Calculated properties

Calculations on R-stacked bilayer MoSe2 sliding from the AbA BcB to the AbA CaC configuration (site letters run upward through the stack, cations lowercase and anions uppercase) with DFT (LDA) (remark: not checked against measurements) yield a 2D elastic tensor component C11 of one layer of 124.4 N/m and a 2D elastic tensor component C12 of one layer of 26.0 N/m.
Calculations on the reaction [C2H2N3]* + Ru(EtCp)2 → EtCp* + [C2H2N3]Ru(EtCp) (Ru(EtCp)2 = bis(ethylcyclopentadienyl)ruthenium) at a full inhibitor layer of 1,2,4-triazole (bound by triazole + OH* → C2H2N3* + H2O; 3.4 per nm²), less one molecule per cell, on non-crystalline SiO2 with 4.1 surface OH groups per square nanometer (1.45 nm² supercell) with ωB97M-V//r2SCAN+rVV10 (remark: not checked against measurements; one patch of a glass that a learned potential made; the slab has a lower form) yield an overall reaction energy, separated reactants to separated products of 2.71 eV.
With DFT-HSE06, we obtain for an O monovacancy in InGaZnO4 (space group P2/m) (ordered cation arrangement, at the O site with 1 Ga and 3 In nearest neighbours, mean distance 2.15 Å, net magnetization 0 μB in charge state +2 and 1 μB in charge state +1, metastable structure in charge state +1) (remark: one charge is never the lowest (negative U); such values missed their lab check) a relaxation energy in charge state +2, from the equilibrium geometry of charge state +1 of 0.94 eV, a Huang–Rhys S of the final charge state +2 after a vertical transition at the geometry of charge state +1 of 36, a ħΩ (charge +2, +2/+1 configuration coordinate) of 21 meV, a ħΩ (charge +1, +2/+1 configuration coordinate) of 18 meV and an emission FWHM at 0 K for hole capture in charge state +1 of 0.44 eV.
With CCSD(T)//ωB97M-V, we obtain for the gas-phase reaction GaBr3 + H2O → GaBr2(OH) + HBr (remark: not checked against measurements; the saddle lies below the separated products; the barrier from the reactants' complex may be much higher) a single-step enthalpy of the transition state relative to separated reactants at 298 K of 40.4 kJ mol⁻¹.
Calculations on OH adsorbed on hydroxylated rutile SnO2(110), with 4.7 terminal OH and 4.7 bridging OH per nm² (coverage 0.78 per nm², intact) with HSE06-D3//r2SCAN+rVV10 (remark: not checked against measurements; depends on the slab's thickness; at best metastable, as a reacted form is lower in r2SCAN+rVV10) yield a binding energy to the surface (negative if bound) of -0.35 eV.
With PBEsol on r2SCAN geometries, we obtain for the I2 stacking fault on (0001) in BeO (space group P63mc) (under 2% tensile biaxial strain in the plane) a −eΔφ across the fault, going toward the cation face (φ = electrostatic potential) of -0.335 eV.
Calculations on a substrate-free brookite-type TiO2 film ((001) orientation, 6 cation layers) (indexed with a = 9.2 Å, b = 5.4 Å, c = 5.1 Å, 2 × (O → NH) per 50 Å² on each surface) with r2SCAN+rVV10 (remark: not checked against measurements) yield an eff. coordination no., cation layer 1 from the surface, avg. of both faces of 4.6, an eff. coordination no., cation layer 2 from the surface, avg. of both faces of 5.4 and an eff. coordination no., cation layer 3 from the surface, avg. of both faces of 5.7.
With PBEsol on r2SCAN+rVV10 geometries, we obtain for a free-standing HfO2 slab (parent phase: polar orthorhombic Pca21, orientation: (010), cation layers: 6) (polarization along c, NH3 adsorbed on both sides, 1 per side per 26 Å² surface cell) (remark: not checked against measurements; sensitive to the arrangement of H) a size of the vacuum-level shift from one face to the other of 0.01 eV.
Calculations on the reaction CH2CH* + O* → C2H2* + OH* on the Ru(0001) surface with RPBE//rev-vdW-DF2 yield an activation barrier with respect to the separately adsorbed reactants of 1.37 eV.
Calculations on SiHOC(CH3)(CHC(CH3)(O))* on mixed Co/Si-terminated CoSi2(110) with r2SCAN+rVV10//rev-vdW-DF2 (remark: the same calculation in rev-vdW-DF2 missed its lab check) yield a ΔE_f [CH4(g)/H2O(g)/SiH4(g)/H2(g) reference] of 3.23 eV.
With r2SCAN+rVV10 on rescaled r2SCAN geometries, we obtain for interstitial N in TiSi2 (space group Fddd) (under 1 bar each of NH3 and H2, if no compound forms) (remark: not checked against measurements) a log10 of the equilibrium concentration of dissolved N in atoms per host atom at 100 °C of -14.6, a log10 of the equilibrium concentration of dissolved N in atoms per host atom at 400 °C of -7.6 and a log10 of the equilibrium concentration of dissolved N in atoms per host atom at 800 °C of -4.2.
With r2SCAN+rVV10, we obtain for a rearranged form of bare β-Ga2O3(010), after adsorbing 2.9 HBr per nm² (1.37 nm² cell) (remark: from a provisional projection) an arithmetic mean of the H-O ICOHP over added H atoms bonded to 1 O of -9.17 eV and an average covalent bond order ICOBI between H and O for newly added H bonded to 1 O of 0.79.
With transition-state theory on ωB97M-V//PBE0-D3(BJ), we obtain for the gas-phase reaction Mo(NEt2)5 → Mo(NHEt)(NEt2)4 + C2H4 (remark: not checked against measurements) a log10 of the high-pressure-limit rate constant in s⁻¹ at 200 °C of -15.9, a log10 of the high-pressure-limit rate constant in s⁻¹ at 300 °C of -10.7 and a log10 of the high-pressure-limit rate constant in s⁻¹ at 400 °C of -7.1.
With PBE0-D3(BJ)/SMD//B3LYP-D4, we obtain for the aqueous cleavage of the Ge-F bond of [GeF4-F]⁻ by water (3 further explicit waters, in pure water, associative path) (remark: this method missed its lab check; the change with temperature is unreliable) a decadic logarithm of the Eyring–Polanyi rate per bond in s⁻¹ at 80 °C in neat water of 4.6 and a decadic logarithm of the Eyring–Polanyi rate per bond in s⁻¹ at 160 °C in neat water of 6.1.
Calculations on the gas-phase dissociative electron attachment e⁻ + HfCp2Me → HfCpMe + Cp⁻ with B2GP-PLYP-D3(BJ)//ωB97X-D3(BJ) (remark: not checked against measurements) yield a thermodynamic threshold energy at 0 K of 3.06 eV.
With r2SCAN+rVV10, we obtain for an isolated slab with 6 metal-atom layers built from bulk P42/nmc ZrO2 in the (110) orientation (planes indexed in a 3.6 Å × 3.6 Å × 5.2 Å cell, peroxide-type O adatom coverage of 1 per 26 Å² cell on each face) (remark: not checked against measurements; it may have no barrier to the lower form; only metastable) a ⟨q_Bader⟩ of cations in cation layer 1 (surface layer = 1, average of both faces) of 2.62 e, a ⟨q_Bader⟩ of cations in cation layer 2 (surface layer = 1, average of both faces) of 2.69 e and a ⟨q_Bader⟩ of cations in cation layer 3 (surface layer = 1, average of both faces) of 2.68 e.